According to RPBE//r²SCAN+rVV10, H2 adsorbed on a full inhibitor layer of bis(dimethylamino)dimethylsilane (bound by SiMe2(NMe2)2 → SiC4H12N* + C2H6N*; 1.3 per nm²) on pristine W(110) (simulation cell cross-section 1.48 nm²) (remark: r2SCAN+rVV10 missed its lab check on layers' densities and losses) has a molecular adsorption energy (negative if bound) of 0.02 eV.
According to HSE06 ΔSCF on r²SCAN+rVV10 geometries, a C atom (in C9H24HfN3; bonded to 3 H and N; one of 3 alike) of the adsorbed product of the step O-H* + Hf(NEtMe)4 → O-Hf(NEtMe)3* + HNEtMe on surface-hydroxylated m-HfO<sub>2</sub>(001) (7.6 OH_br/nm²) (adsorbate coverage of 0.95 per nm²) (remark: its lab check passed, but had no case like this; the product may have lower forms) has a binding energy E<sub>b</sub> of the carbon 1s level with respect to the vacuum level of the surface without adsorbates (calibrated to one measured line) of 290.16 eV.